Computed values

Compound, Space group, System, Functional, Remark, Result
V15Al, Pm-3m, -, rMS-RPBEl, -, N(E) within ~0.4 eV of EF 1.424 states/eV per atom
tetragonal BaBi₄O₆Cl₂, I4/mmm, -, rVV10, -, N(E) within ~0.4 eV of EF 0.191 states/eV per atom
trigonal ordered TaMoS₂.₅Se₁.₅, P3m1, "niobium on the tantalum site (Nb_Ta) (next to 3 S and 3 Se), substitution level 1/6", r2SCAN+D3(BJ), -, N(E) within ~0.4 eV of EF 0.357 states/eV per atom
monoclinic NbWS₄, Cm, "tantalum on the niobium site (Ta_Nb) (site 1 of 2), substitution level 1/6", MS-PBEl, -, N(E) within ~0.4 eV of EF 0.348 states/eV per atom
tetragonal VMn₂Al₅, I4/mmm, "neutral hydrogen at an interstitial site (Hᵢ), supercell of 32 atoms", SOGGA, -, N(E) within ~0.4 eV of EF 0.544 states/eV per atom; spin polarization around the Fermi energy -25.79 %; net μ_spin per cell 16.66 μ_B; max. atomic spin moment ms 2.299 μ_B
AgCu2, I4/mmm, "neutral Cu vacancy, 27-atom cell", DFT (r2SCAN), -, N(E) within ~0.4 eV of EF 0.267 states/eV per atom
BaRuO3, P63mc, "Fe substituting for Ru, 25% Fe", LAK, "doubtful: the cells may be in different spin or electronic states, so their differences needn't come from the stated change", N(E) within ~0.4 eV of EF 0.277 states/eV per atom
trigonal V₃Ag₂SbS₆, P31m, -, r2SCAN+SOC, -, N(E) within ~0.4 eV of EF 0.533 states/eV per atom
monoclinic Sn₃Ge₄Si₅, Pm, "carbon on the germanium site (C_Ge) (next to 2 Ge and 2 Si), substitution level 1/8", DFT (r2SCAN), -, N(E) within ~0.4 eV of EF 0.108 states/eV per atom
tetragonal VTaO₄, I-4m2, -, r2SCAN+D3(BJ), -, N(E) within ~0.4 eV of EF 0.264 states/eV per atom; spin polarization around the Fermi energy 95.92 %; max. atomic spin moment ms 1.661 μ_B
tetragonal MnFePt₂Ni₁₂, P4/mmm, "aluminum on the nickel site (Al_Ni) (next to 2 Mn, 8 Ni and 2 Pt), substitution level 1/24", DFT (r2SCAN), -, N(E) within ~0.4 eV of EF 0.890 states/eV per atom; spin polarization around the Fermi energy -62.89 %; net μ_spin per cell 31.54 μ_B; max. atomic spin moment ms 3.669 μ_B
hexagonal TaMoRu₃Pt₃, P-6m2, "palladium on the platinum site (Pd_Pt), substitution level 1/9", DFT (r2SCAN), -, N(E) within ~0.4 eV of EF 0.596 states/eV per atom
tetragonal ScAlGe, P4/nmm, -, DFT (r2SCAN), -, N(E) within ~0.4 eV of EF 0.468 states/eV per atom
cubic Fe₁₁Si₅, Pm-3m, "silver on the silicon site (Ag_Si) (site 1 of 3), substitution level 1/10", DFT (r2SCAN), -, N(E) within ~0.4 eV of EF 0.764 states/eV per atom; spin polarization around the Fermi energy -31.43 %; net μ_spin per cell 40.69 μ_B; max. atomic spin moment ms 2.625 μ_B
tetragonal Sr₂Ag₃In₄Sn, P-4m2, "neutral strontium-on-indium antisite defect (Sr_In) (site 1 of 3), supercell of 30 atoms", hybrid DFT (HSE06), -, N(E) within ~0.4 eV of EF 0.365 states/eV per atom
rhombohedral La₈PtAs₃Te₄, R-3m, -, HISS, -, N(E) within ~0.4 eV of EF 0.506 states/eV per atom
cubic NbRuCo₄, F-43m, "iridium on the cobalt site (Ir_Co), substitution level 1/16", AM05, -, N(E) within ~0.4 eV of EF 1.370 states/eV per atom; spin polarization around the Fermi energy -39.89 %; net μ_spin per cell 23.56 μ_B; max. atomic spin moment ms 1.474 μ_B
rhombohedral MgY₃Sc₃Se₈, R-3m, "neutral hydrogen at an interstitial site (Hᵢ), supercell of 30 atoms", mBEEF, -, N(E) within ~0.4 eV of EF 0.301 states/eV per atom
xieite (FeCr₂O₄), -, -, DFT (PBEsol), -, N(E) within ~0.4 eV of EF 0.451 states/eV per atom; max. atomic spin moment ms 3.343 μ_B
ScAu4Zn3, P4/mmm, "neutral Sc-on-Au antisite, 32-atom cell", hybrid DFT (HSE06), -, N(E) within ~0.4 eV of EF 0.304 states/eV per atom
D019 WCo3, P63/mmc, -, AM05, -, N(E) within ~0.4 eV of EF 0.904 states/eV per atom; spin polarization around the Fermi energy -5.73 %; max. atomic spin moment ms 0.314 μ_B
cubic TiVCrMn, F-43m, -, DFT (PBEsol), -, N(E) within ~0.4 eV of EF 1.163 states/eV per atom
rhombohedral Ti₂PbN, R-3m, -, DFT (r2SCAN), -, N(E) within ~0.4 eV of EF 0.604 states/eV per atom
tetragonal SrRhGa₆, P4/mmm, "neutral gallium vacancy (V_Ga) (9-fold site), supercell of 32 atoms", DFT (PBEsol), -, N(E) within ~0.4 eV of EF 0.381 states/eV per atom